* ordered In<sub>0.5</sub>Al<sub>0.5</sub>P<sub>0.25</sub>As<sub>0.75</sub> (Cmm2), +3% biaxial strain in the (001) plane: r²SCAN total energy per atom referenced to zero strain 13.35 meV atom⁻¹, mean biaxial stress (tension positive) 2.794 GPa